Computed values

We ran r2SCAN+rVV10 on HNMe2 adsorbed on α-cristobalite SiO2(101) with 4.9 Si-CH3 per nm² (coverage 0.61 per nm², intact) (remark: not checked against measurements) and found that its adsorption energy E_ads (negative = exothermic) is -0.39 eV.
When tricarbonyl(2,3-dimethylbutadiene)ruthenium adsorbed on Si(100)-(2×1), with one OH and one H on each dimer, and every OH on the same side of the row (coverage 0.85 per nm², intact) is calculated with RPBE-D3//r2SCAN+rVV10 (remark: not checked against measurements), the adsorption energy E_ads (negative = exothermic) is -0.60 eV.
When acetylacetone (enol) adsorbed on fluorinated monoclinic HfO2(-111), with 18.3 F per nm² (coverage 0.76 per nm², intact) is calculated with ωB97M-V//r2SCAN+rVV10 (remark: not checked against measurements; the surface is metastable, as it has a lower form; a bond of the surface opens), the adsorption energy E_ads (negative = exothermic) is -1.68 eV.
We ran ωB97M-V//r2SCAN+rVV10 on ZrI4 adsorbed on hydroxylated α-Al2O3(0001), with 15.3 bridging OH per nm² (coverage 0.73 per nm², intact) (remark: not checked against measurements) and found that its adsorption energy E_ads (negative = exothermic) is -3.16 eV.
We ran optB88-vdW//rev-vdW-DF2 on CH3 on I-precovered Ru(0001) (5.9 I/nm²) (1.02 nm² cell) (remark: the same calculation in rev-vdW-DF2 missed its lab check on clean surfaces) and found that its E_ads (negative if bound) is -2.04 eV and its ΔE_ads relative to the clean surface (positive = weaker adsorption) is 0.29 eV.